## Ba2SrAg6 in P6/mmm, Pb substituting for Ag, 5.56% Pb
r²SCAN results
lattice constant a: 8.390 angstrom
cell parameter along the c axis: 4.298 angstrom
mean dopant-site bond length (CN = 3): 2.877 angstrom
atomic volume change ΔΩ/Ω0: 1.661 %

## YPd₂Sn in P6₃/mmc, (10-10) surface plane, slab thickness = 7.8 Å
HISS results
remark: doubtful: it includes the strain energy of another functional's geometry
γ_surf: 1.54 J/m2

## FeB-type TiSi in Pnma
HSE results
remark: doubtful: it includes the strain energy of another functional's geometry
formation energy from the elements: -0.83 eV per atom
experiment: formation enthalpy = -39.2 kcal/mol (orthorhombic)

## GeSi₂ in Amm2
optB88-vdW results
computed max. energy gap near EF: 0.375 eV
computed HOMO-LUMO gap: 0.375 eV

## La₅Sn₂Ge in Pbam
GGA-PBEsol results
D(E) averaged from about 0.4 eV below to about 0.4 eV above EF: 1.004 states/eV per atom

## Hf3ZrSe6Te2 in P2/m, neutral Se interstitial, 24-atom cell
r2SCAN+D3(BJ) results
D(E) averaged from about 0.4 eV below to about 0.4 eV above EF: 0.087 states/eV per atom

## CdGa4Bi4S in R3m
HSE results
computed VBM–CBM gap: 0.00 eV

## Nb2O3 in R-3, (0001) surface, 9.6 Å film
vdW-DF3-opt2 results
EA: 4.67 eV

## Au₇Ag₅ in C2/m, (010) surface plane, slab thickness = 4.3 Å
HSE results
electron work function: 4.91 eV

## Ir₄Co, (0001)-oriented film, slab thickness ca. 11 Å, Miller indices {111} referred to the underlying cubic lattice
r²SCAN results
D(E) averaged from about 0.2 eV below to about 0.2 eV above EF: 1.149 states/eV per atom
spin polarization near the Fermi level: -14.81 %
largest on-site spin moment: 1.888 Bohr magnetons

## Ti₅In₂Bi in I4/mmm, (100) surface plane, slab thickness = 10.4 Å
vdW-DF3-opt2 results
remark: doubtful: it includes the strain energy of another functional's geometry
γ_surf: 1.45 J/m2

## Ba₂Ag₄InSn₃ in C222, germanium-on-tin substitution (GeSn) (5-fold site), 1 of 9 replaced
r²SCAN results
lattice constant a: 6.795 angstrom
lattice parameter b: 6.795 angstrom
cell parameter along the c axis: 11.46 angstrom
mean dopant-site bond length (CN = 5): 2.656 angstrom
atomic volume change ΔΩ/Ω0: -1.304 %